DFT results

hexagonal AsS (space group P63/mmc, no. 194), at 4.5 GPa
functional: rev-vdW-DF2
N(E) within ~0.2 eV of EF: 0.454 states/eV per atom
relative enthalpy ΔH vs. the C2/c polymorph: 240.1 meV per atom

monoclinic BeZnSe2 (space group Cm, no. 8), +1.6% axial strain along [010] at fixed cross-section
functional: HSE06
calculated min. direct gap: 3.447 eV
energy relative to the unstrained structure: 1.872 meV per atom
σ_uniaxial (tensile > 0): 1.972 GPa

Ba2SrO3 (space group C2/m), C2 order
functional: r2SCAN
formation energy per atom: -2.86 eV per atom

rhombohedral BiGaTe3 (space group R3m, no. 160)
functional: PET-OMAD-S (machine-learned potential)
wavenumber of the lowest-lying optical phonon at the Brillouin zone centre (negative if imaginary): 48.82 cm^-1